Computed values

At the r²SCAN+D3(BJ) level, SrZrP₂O₈ in C2/m (remark: doubtful) shows a directional harmonic mean hole mass ⟨1/mh*⟩⁻¹ of 5.499 m_e.
At the r²SCAN level, RbNaO in R-3m (remark: doubtful) shows a directional harmonic mean hole mass ⟨1/mh*⟩⁻¹ of 8.329 m_e.
According to r²SCAN, Cd₄SnS₅ in Imm2 has a directional harmonic mean hole mass ⟨1/mh*⟩⁻¹ of 2.856 m_e.
According to SCAN+rVV10, Pb₅GeTe₆ in C2/m (remark: doubtful) has a directional harmonic mean hole mass ⟨1/mh*⟩⁻¹ of 0.089 m_e.
According to optB88-vdW, ScTlSe₂ in P6₃/mmc has a directional harmonic mean hole mass ⟨1/mh*⟩⁻¹ of 0.262 m_e.
According to r²SCAN, ZnSnCl₆ in R3̄ (remark: doubtful) has a directional harmonic mean hole mass ⟨1/mh*⟩⁻¹ of 1.121 m_e.
At the r²SCAN+rVV10 level, TiZr₃S₅Se₃ in P3m1 (remark: doubtful: the gap is so narrow that the bands may be inverted) shows a directional harmonic mean hole mass ⟨1/mh*⟩⁻¹ of 0.267 m_e.
According to GGA-PBEsol, Ca3SrO4 in Cmmm has a directional harmonic mean hole mass ⟨1/mh*⟩⁻¹ of 0.818 m_e, an isotropic shear modulus μ (Hill approximation) of 72.73 GPa, an aggregate Young's modulus Y (VRH) of 178.4 GPa, a Poisson's ratio (Voigt–Reuss–Hill average) of 0.227 and a speed of sound (longitudinal, polycrystalline) of 7.261 km/s.
At the GGA-PBEsol level, BaSrAl3GaO8 in P3 shows a directional harmonic mean hole mass ⟨1/mh*⟩⁻¹ of 2.177 m_e, an isotropic shear modulus μ (Hill approximation) of 46.88 GPa, an aggregate Young's modulus Y (VRH) of 121.9 GPa, a Γ-point frequency of the computational cell's topmost phonon branch of 908.6 1/cm, a Poisson's ratio (Voigt–Reuss–Hill average) of 0.300 and a speed of sound (longitudinal, polycrystalline) of 6.139 km/s.
At the r²SCAN level, PbTi₂O₅ in Pmmn shows a directional harmonic mean hole mass ⟨1/mh*⟩⁻¹ of 1.551 m_e.
According to TASK, Na₂ZrF₆ in P6̄2m (remark: doubtful) has a directional harmonic mean hole mass ⟨1/mh*⟩⁻¹ of 5.307 m_e.
According to MVS, MgIn2SiO6 in R3 has a directional harmonic mean hole mass ⟨1/mh*⟩⁻¹ of 4.337 m_e.
According to GGA-PBEsol, Na₂HfTeO₆ in R3̄ has a directional harmonic mean hole mass ⟨1/mh*⟩⁻¹ of 3.038 m_e, an isotropic shear modulus μ (Hill approximation) of 77.35 GPa, an aggregate Young's modulus Y (VRH) of 195.9 GPa, an elastic constant C11 of 266.7 GPa and an elastic constant C12 of 75.34 GPa.
According to LDA, Y₂Se₃ in C2/m has a directional harmonic mean hole mass ⟨1/mh*⟩⁻¹ of 0.429 m_e, an isotropic shear modulus μ (Hill approximation) of 30.87 GPa, an aggregate Young's modulus Y (VRH) of 76.27 GPa, a Poisson's ratio (Voigt–Reuss–Hill average) of 0.235 and a speed of sound (longitudinal, polycrystalline) of 4.165 km/s.
At the rev-vdW-DF2 level, Li₄NCl in R3̄m (+1% biaxial strain in (0001), no Poisson relaxation) (remark: doubtful) shows a directional harmonic mean hole mass ⟨1/mh*⟩⁻¹ of 0.959 m_e.
At the GGA-PBEsol level, Cd₃Mg₂S₃Se₂ in R3m shows a directional harmonic mean hole mass ⟨1/mh*⟩⁻¹ of 0.386 m_e, an isotropic shear modulus μ (Hill approximation) of 16.47 GPa, an aggregate Young's modulus Y (VRH) of 45.01 GPa, an elastic constant C11 of 84.07 GPa and an elastic constant C12 of 45.23 GPa.
At the MGGAC level, Ag₂PbSiS₂Se₂ in C2 shows a directional harmonic mean hole mass ⟨1/mh*⟩⁻¹ of 0.568 m_e.
At the r²SCAN level, ordered BaSe₀.₇₅Te₀.₂₅ in Pmmm shows a directional harmonic mean hole mass ⟨1/mh*⟩⁻¹ of 0.516 m_e.
According to r²SCAN, CaAlBiO in P6₃mc has a directional harmonic mean hole mass ⟨1/mh*⟩⁻¹ of 0.213 m_e.
According to r²SCAN+rVV10, AlPO₃Se in P1 (remark: doubtful) has a directional harmonic mean hole mass ⟨1/mh*⟩⁻¹ of 2.513 m_e.
At the r²SCAN+rVV10 level, Ba₂AuN in R3m (remark: doubtful) shows a directional harmonic mean hole mass ⟨1/mh*⟩⁻¹ of 1.177 m_e.
According to WC, LiZrIrSi in F4̄3m has a directional harmonic mean hole mass ⟨1/mh*⟩⁻¹ of 0.666 m_e.
According to r²SCAN, CdHgZnSe₃ in P3m1 has a directional harmonic mean hole mass ⟨1/mh*⟩⁻¹ of 0.130 m_e.
At the LDA level, MgInNO in Pmc2₁ (remark: doubtful) shows a directional harmonic mean hole mass ⟨1/mh*⟩⁻¹ of 1.437 m_e.
According to r²SCAN, NaAg₂AlCl₆ in R3 has a directional harmonic mean hole mass ⟨1/mh*⟩⁻¹ of 2.869 m_e.
At the LDA level, RbTlS₅ in Cm shows a directional harmonic mean hole mass ⟨1/mh*⟩⁻¹ of 0.966 m_e, an isotropic shear modulus μ (Hill approximation) of 10.98 GPa, an aggregate Young's modulus Y (VRH) of 27.52 GPa, a Poisson's ratio (Voigt–Reuss–Hill average) of 0.253 and a speed of sound (longitudinal, polycrystalline) of 2.773 km/s.
According to r²SCAN, SnHfSi₂O₈ in Cmm2 has a directional harmonic mean hole mass ⟨1/mh*⟩⁻¹ of 1.844 m_e.
According to GAM, LiIn₂AsS₂ in I4̄m2 has a directional harmonic mean hole mass ⟨1/mh*⟩⁻¹ of 0.311 m_e.
According to r²SCAN, Cs₂BaSn₂Te₄ in C2/m has a directional harmonic mean hole mass ⟨1/mh*⟩⁻¹ of 0.625 m_e.
According to TASK, SnInAsSe in P3m1 has a directional harmonic mean hole mass ⟨1/mh*⟩⁻¹ of 0.253 m_e.
According to GGA-PBEsol, MgHfO3 in R-3 (remark: doubtful) has a directional harmonic mean hole mass ⟨1/mh*⟩⁻¹ of 2.099 m_e.
According to GGA-PBEsol, Sr₂As₂O₂S₃ in C2/m has a directional harmonic mean hole mass ⟨1/mh*⟩⁻¹ of 0.369 m_e, an isotropic shear modulus μ (Hill approximation) of 28.89 GPa, an aggregate Young's modulus Y (VRH) of 71.77 GPa, a Poisson's ratio (Voigt–Reuss–Hill average) of 0.242 and a speed of sound (longitudinal, polycrystalline) of 4.471 km/s.